| Compound | Case | Theory | Remark | ZPE correction to the forward barrier (H) [eV] | Zero-point correction to the forward migration or reaction barrier for ²H [eV] | Zero-point correction to the reverse barrier with hydrogen [eV] | ΔE$_{ZPE}$,rev (D) [eV] | Zero-point energy correction to the reaction energy, with hydrogen [eV] | ZPE correction to ΔE$_{rxn}$ with D in place of H [eV] |
|---|---|---|---|---|---|---|---|---|---|
| C dangling bond on a C adatom above a subsurface second-layer C, back-bonded to three Si, near the interface of SiO$_{2}$ with the polar (0001) and (000-1) faces of 4H-SiC | 0.5 Å into the amorphous SiO2 from interface 1, the Si face, (0001), of 4H-SiC against SiO2, total charge 0, reaction: C• + HF → C-F + H | DFT-r2SCAN | one path at one site in one model; a route with other bond changes is lower; the released atom ends up bonded, not free; an end point may not be fully relaxed; more than one step, with one saddle converged; the path dips below its start; only H's modes are counted; not checked against measurements | -0.115 | -0.082 | -0.074 | -0.052 | -0.042 | -0.029 |